Simulation summary

Formula, Space group, Functional, Plasma energy of the free electrons [eV]
cubic Mg₃V₂Al₁₈, Fd-3m, "r2SCAN, from the optical spectrum", 2.49
trigonal TaSiC₂, P3m1, "r2SCAN+rVV10, from the optical spectrum", 3.61
tetragonal BaAl₄, I4/mmm, "r2SCAN, from the optical spectrum", 3.94
monoclinic YHf₃S₆, C2/m, "r2SCAN, from the optical spectrum", 4.23